DFT results

| Compound | Case | Method | Remark | Average absolute value of e²qQ/h (C_Q) for ⁶⁷Zn at 19 such sites occupied by zinc [MHz] | Smallest absolute ⁶⁷Zn quadrupole coupling constant C_Q among 19 sites occupied by Zn [MHz] | 19-site maximum of the magnitude of C_Q = eQV_zz/h for Zn-67 where the atom in question is Zn [MHz] | 1σ scatter of absolute ⁶⁷Zn C_Q values over 19 sites occupied by Zn [MHz] | Size of the quadrupole coupling C_Q of ⁶⁷Zn (mean over the 3 sites where it's bonded to 2 O and 1 H) [MHz] | Size of the quadrupole coupling C_Q of ⁶⁷Zn (mean over the 12 sites where it's bonded to 3 O) [MHz] |
|---|---|---|---|---|---|---|---|---|---|
| amorphous InGaZnO4 | metal with a share of the trapped electrons at an O vacancy holding one H (charge -1; with two electrons trapped on metals) | LAK on r²SCAN geometries | such values missed their lab check; a learned potential made the glass; some sites may ionize in a larger cell; some sites include a lasting rearrangement of the glass; most sites are probably less stable than at charge +1 | 22.3 | 9.7 | 49.1 | 10.4 | 30.3 | 20.6 |